Formula	System	Theory	Remark	Result
a-GeS₂	reaction S-S + H2O → S-OH + H-S of one molecule with one S-S bond, at one 2.05 Å bond picked for a low product, with the attacked S bonded to 2 S, and the leaving S to 1 S and 1 Ge at an angle of 98° to the bond, at the transition state	r2SCAN+rVV10	a learned potential made the glass	partial-Hessian imaginary frequency (remaining host atoms fixed) 111 cm⁻¹; distance d between the S at the site of attack and the leaving S 3.54 Å; r(S_attacked–O_molecule) 1.92 Å; distance between the attacking molecule's oxygen and the transferring hydrogen 1.09 Å; distance between the leaving-group sulfur and the transferring hydrogen 1.75 Å
borophosphosilicate glass with three B and two P to 14 Si (modelled as Si28B6P4O75)	reaction P=O + H2 → P(H)-OH of one molecule with one P=O bond, at one 1.46 Å bond picked as typical, with the attacked P bonded to 4 O, and the double bond's O to 1 P, at the transition state	r2SCAN+rVV10	the glass is a bond-switching model	partial-Hessian imaginary frequency (remaining host atoms fixed) 1529 cm⁻¹; interatomic separation of the attacked P and the double bond's O 1.54 Å; interatomic distance from the attacked P center to the attacking H of the reacting molecule 1.79 Å; interatomic distance between the reacting molecule's attacking H and the migrating H 1.08 Å; distance from the double bond's O to the transferred H 1.22 Å